According to transition-state theory on HSE06-D3(BJ)//r2SCAN+rVV10, the reaction SiCl2(g) + Cl* → SiCl3* (insertion in a surface bond) at a surface Si atom that is rebonded to a step on Cl-terminated Si(001)-(2×1) with rebonded SB steps (4.73 nm² surface cell) (remark: not checked against measurements) has a log10 of the gas-surface reaction rate in s⁻¹ per free site at a reactant gas pressure of 1 Torr and 400 °C of 1.6, a log10 of the gas-surface reaction rate in s⁻¹ per free site at a reactant gas pressure of 1 Torr and 600 °C of 1.5, a log10 of the gas-surface reaction rate in s⁻¹ per free site at a reactant gas pressure of 1 Torr and 800 °C of 1.5, a log10 of the gas-surface reaction rate in s⁻¹ per free site at a reactant gas pressure of 1 Torr and 1000 °C of 1.6, a log₁₀ of the first-order rate constant for reaction from the adsorbed state, in s⁻¹, at 400 °C of 7.4 and a log₁₀ of the first-order rate constant for reaction from the adsorbed state, in s⁻¹, at 600 °C of 8.7.
At the transition-state theory on rev-vdW-DF2//r2SCAN+rVV10 level, the etch step (*O)3Si(CH3) + HF(g) → (*O)2SiF(CH3) + *OH (HF breaking the Si-O back bond) on SiO2 (amorphous, Si-CH3 coverage 4.1 nm⁻²) (at the Si atom initially coordinated to three O at 1.62, 1.64 and 1.67 Å and one C at 1.85 Å, breaking the 1.62 Å bond, 1.45 nm² supercell) (remark: r2SCAN+rVV10 missed its lab check on barriers; may include the release of crowding strain; one patch of a glass that a learned potential made; one site of one small amorphous model) shows a log₁₀[r(1 Torr, 25 °C)/s⁻¹] for reaction from the gas phase (r per free site) of -8.5, a log₁₀[r(1 Torr, 250 °C)/s⁻¹] for reaction from the gas phase (r per free site) of -3.9, a log₁₀[r(1 Torr, 600 °C)/s⁻¹] for reaction from the gas phase (r per free site) of -1.3, a base-10 logarithm of the first-order rate constant in s⁻¹ for reaction of the adsorbed reactant at 25 °C of -5.2, a base-10 logarithm of the first-order rate constant in s⁻¹ for reaction of the adsorbed reactant at 250 °C of 2.0 and a base-10 logarithm of the first-order rate constant in s⁻¹ for reaction of the adsorbed reactant at 600 °C of 5.8.